{"compound": "monoclinic ZrO2", "space_group": "P21/c", "system": "Mg on Zr's site next to a vacancy of O, charge 0, on the O site with 3 Zr at 2.05 to 2.16 Å", "method": "DFT (r2SCAN)", "remark": "such values missed their lab check, which had only other elements", "initial-state ΔBE(Zr 3d) vs. defect-free crystal (single atom at r = 2.9 Å from defect center) [eV]": 0.00, "initial-state ΔBE(Zr 3d) vs. defect-free crystal (single atom at r = 3.2 Å from defect center) [eV]": -0.06, "initial-state ΔBE(Zr 3d) vs. defect-free crystal (single atom at r = 3.3 Å from defect center) [eV]": 0.22, "initial-state ΔBE(Zr 3d) vs. defect-free crystal (single atom at r = 5.7 Å from defect center) [eV]": 0.31}